Simulation summary

compound; symmetry; case; expt.; theory; remark; workfunction [eV]
orthorhombic RuGeO4; No. 65; (010) facet, thickness t = 12.7 Å; -; r²SCAN; -; 6.46
rhombohedral NiMn; No. 166; (10-10) facet, thickness t = 7.7 Å; -; PBE; doubtful; 4.22
AuGa; -; (001) film, about 13 Å thick, with Al for the outermost Ga; -; LDA; -; 4.35
orthorhombic InS; No. 58; (010) facet, thickness t = 5.3 Å; -; PBE+D3; -; 4.67
monoclinic CdIn2; No. 12; (001) facet, thickness t = 22.8 Å; -; PBEsol; -; 4.05
Sb2Se3; -; tin-on-antimony substitution (Sn_Sb) in a sheet, 1 out of 14; -; PBEsol; -; 5.14
rhombohedral Bi; No. 166; (11-20) facet, thickness t = 11.5 Å; Bi (rhombohedral, R-3m): work function 4.4 eV (photoelectric); LDA; doubtful; 4.52
hexagonal HfNi2Sb; No. 194; (10-10) facet, thickness t = 10.8 Å; -; r²SCAN; -; 3.77